DFT results

compound  system  functional  result
NiCp(NO) adsorbed on Al/Ni-terminated NiAl(110) precovered with 2.1 CH3CH(CH2)CH3 per nm²  0.94 nm² cell  rev-vdW-DF2  largest C-C bond length inside the adsorbate 1.44 angstrom; nickel–nitrogen bond length in the adsorbate 1.85 angstrom; nitrogen–oxygen bond length in the adsorbate 1.43 angstrom
Ru(hfac)2(CO)2 adsorbed on Ru(0001) precovered with 3.8 CO per nm²  1.59 nm² cell, hfac: hexafluoroacetylacetonate  rev-vdW-DF2  largest C-C bond length inside the adsorbate 1.54 angstrom; maximum C–F bond distance in the adsorbate 1.40 angstrom